According to GGA-PBEsol, Cr substituting for Mg in zinc-blende MgSe (space group F-43m) (3.7% Cr) has a M_tot per cell of 4.001 μ_B and a largest on-site spin moment of 3.505 μ_B. According to GGA-PBEsol, Ba4SeTe3 (space group Cmmm) has an enthalpy of formation of -1.8 eV per atom. According to HSE, the point defect Cr_Ti (site 2 of 2) in triclinic Ti2WMoC3 (space group No. 1) (1 in every 8 substituted) (remark: doubtful: it includes the strain energy of another functional's geometry) has a ΔE_sub of 3.6 eV. According to r2SCAN+D3(BJ)+SOC, the point defect Ca_Au in auricupride (AuCu3) (1 in every 8 substituted) has a density of states within about 0.4 eV of the Fermi energy of 0.290 states/eV per atom. At the r²SCAN level, the point defect Va_Cu⁰ (next to 5 Co and 7 Cu) in monoclinic RuCo6Cu5 (space group No. 6) (supercell size: 48 atoms) shows a density of states within about 0.4 eV of the Fermi energy of 0.714 states/eV per atom, a spin polarisation in the vicinity of the Fermi level of -51.10 %, a M_tot per cell of 45.67 μ_B and a largest on-site spin moment of 1.982 μ_B. At the GGA-PBEsol level, a tetragonal Hf5Fe4Al(110) slab (space group No. 123) (8.8 Å thin film) shows a WF of 4.4 eV. According to MS-PBEl, a 2D sheet of orthorhombic NbMoS4 (space group No. 59) (layer count 2) has a WF of 6.1 eV. According to rev-vdW-DF2, a neutral Pd vacancy in V3Pd2 (space group I4/mmm) (25-atom cell) has a density of states within about 0.4 eV of the Fermi energy of 0.953 states/eV per atom. At the RS-DDH level, the point defect Cu_Mo in trigonal zirconium molybdate (space group No. 164) (with 25% copper) (remark: doubtful) shows a theoretical widest band gap in the vicinity of the Fermi level of 1.921 eV. According to HSE, a trigonal MgPd3Cu2(10-10) slab (space group No. 164) (14.7 Å thin film) has a WF of 4.4 eV. At the r2SCAN+rVV10+SOC level, orthorhombic Ti4N (space group No. 65) shows an enthalpy of formation of -0.9 eV per atom. At the AM05 level, a neutral Ni-on-Cu antisite in TiNi2Cu (space group P4/mmm) (32-atom cell, from the pure elements) (remark: doubtful: it includes the strain energy of another functional's geometry) shows an E_f of -0.1 eV. According to GGA-PBEsol, an orthorhombic Y6Ru5Ag(001) slab (space group No. 71) (7.2 Å thin film) has a surface formation energy of 1.8 J m⁻². According to r²SCAN, a neutral N vacancy in GaAlNSb (space group Cc) (40-atom cell, from the pure elements) has an E_f of 2.2 eV. At the HSE level, an orthorhombic MgHf5Ir6(001) slab (space group No. 71) (6.5 Å thin film) (remark: doubtful) shows a density of states within about 0.2 eV of the Fermi energy of 0.516 states/eV per atom. According to HSE06+D3, rhombohedral Hf2TiS3Se3 (space group No. 146) has a median energy of optical transitions of 4.133 eV. According to r²SCAN, the (010) surface of Mg5VO6 (space group C2/m) (4.5 Å film) has a magnetic moment per atom of 0.2 μB/atom. According to r²SCAN, the point defect H_O (4-fold site) in orthorhombic Zr3GeO8 (space group No. 42) (1 in every 16 substituted) has a ΔE_sub of 5.6 eV. At the r2SCAN+rVV10 level, a sheet of MgSnGe2O6 (space group R3) (3 layers) (remark: doubtful) shows a cleavage energy of 0.1 J m⁻². At the r²SCAN level, monoclinic Ru2PdNiSiGe3 (space group No. 8) shows a density of states within about 0.4 eV of the Fermi energy of 0.329 states/eV per atom and an energy relative to the composition-weighted average of Ru2PdNiGe4 and Ru2PdNiSi4 in their Pm forms of 6.270 meV per atom. According to HSE, the (100) surface of AgAlS2 (space group Pna21) (9.9 Å film) has a surface formation energy of 0.5 J m⁻². At the r²SCAN level, a D019 Ni3In(10-10) slab (4.6 Å thin film) shows a density of states within about 0.2 eV of the Fermi energy of 0.718 states/eV per atom, a spin polarisation in the vicinity of the Fermi level of -44.62 % and a largest on-site spin moment of 0.725 μ_B. At the r²SCAN level, a hexagonal Au5Ag(10-10) slab (space group No. 189) (12.9 Å thin film) shows a WF of 4.9 eV. At the r2SCAN+rVV10 level, a 2D sheet of trigonal ordered InTe0.5Se0.5 (space group No. 164) (layer count 2) shows an ionization potential (IP) of 5.8 eV. According to r²SCAN, a cubic TiMo2Al(110) slab (space group No. 216) (8.8 Å thin film) has a density of states within about 0.2 eV of the Fermi energy of 0.679 states/eV per atom. According to r2SCAN+SOC, an orthorhombic Pt2B(010) slab (space group No. 70) (10.7 Å thin film) has a WF of 5.4 eV. At the r²SCAN level, the point defect S_N (site 1 of 6) in monoclinic ordered In0.625Al0.375N (space group No. 6) (1 in every 16 substituted) shows a cell parameter a of 5.469 Å, a b-axis lattice constant of 6.823 Å, a c-axis lattice parameter of 5.968 Å, a ⟨d⟩ from the doped site to its 4 NNs of 2.456 Å and a volume change per atom of 3.756 %. At the DFT-LDA level, the (001) surface of KNaZnSe2 (space group C2/c) (8.1 Å film) shows a theoretical E_gap of 1.8 eV. According to GGA-PBEsol, the point defect In_B in cubic copper(I) tetracyanoborate (space group No. 215) (1 in every 4 substituted) has a theoretical widest band gap in the vicinity of the Fermi level of 3.164 eV and a theoretical energy of the lowest unoccupied state relative to the highest occupied state of 3.164 eV. According to BEEF-vdW, the point defect Sn_Si in trigonal Sr3VSi2O8 (space group No. 164) (1 in every 6 substituted) has a M_tot per cell of 8.999 μ_B and a largest on-site spin moment of 2.568 μ_B. At the r²SCAN level, tetragonal BaZn6Si2 (space group No. 123) shows a density of states within about 0.4 eV of the Fermi energy of 0.252 states/eV per atom. At the PBEsol+DMFT level, Mg substituting for Mn in LaMnAl3 (space group R-3m) (1 in 7) shows a maximum PM-phase persistent d-shell moment of 0.196 μ_B and a max. instantaneous d moment of 1.847 μ_B.